## intermetallic Au3AlBi2 (space group Pm)
r2SCAN results
width of the photon-energy range with hyperbolic dispersion: 0.00 eV
average imaginary part of the interband relative permittivity (800–2500 nm): 54

## Ba2Au3Si (space group Pmm2)
r2SCAN results
first-neighbor distance r(Au–Si): 2.47 Å
dNN(Au–Au): 2.85 Å
first-neighbor distance r(Ba–Au): 3.35 Å
first-neighbor distance r(Ba–Si): 3.39 Å

## FeSn2(BO3)2 (space group C2/m)
r2SCAN+U+rVV10 results
K/G: 1.89
longitudinal sound velocity: 3.63 km s⁻¹
transverse elastic wave velocity vt: 2.02 km s⁻¹
average sound velocity: 2.25 km s⁻¹
θ_Debye: 286 K
minimum lattice thermal conductivity: 0.78 W m-1 K-1

## intermetallic FePd13 (space group C2/m)
r2SCAN results
mean atoms-in-molecules (AIM) charge on Fe: 0.86 e
mean atoms-in-molecules (AIM) charge on Pd: -0.07 e

## CrRh3Zn2 (space group Cmmm)
r2SCAN results
average atomic basin volume of chromium from Bader analysis: 9.6 Å³
average atomic basin volume of rhodium from Bader analysis: 16.4 Å³
average atomic basin volume of zinc from Bader analysis: 10.6 Å³

## intermetallic La5Sc4Ag4 (space group I4/m)
r2SCAN results
electric field gradient Vzz at Sc: 2.19 ×10²¹ V/m²
EFG asymmetry parameter η at the Sc site: 0.23
magnitude of the Sc quadrupole coupling constant: 11.6 MHz
highest zero-field quadrupole resonance frequency of the Sc nuclei: 2.48 MHz
electric field gradient Vzz at Ag: -8.98 ×10²¹ V/m²
EFG asymmetry parameter η at the Ag site: 0.93

## Sn5As4P (space group I4/mmm)
r2SCAN results
worst-axis ρ0λ: 11.5 ×10⁻¹⁶ Ω m²

## Ti6CoAs2 (titanium cobalt arsenide) (space group P-62m)
r2SCAN results
remark: With all its spins parallel, the crystal lies 4.2 meV per spin above this order in r2SCAN, which is far less than in the model. So its spins don't follow the model, and none of these values can be relied on
Curie–Weiss temperature: -121 K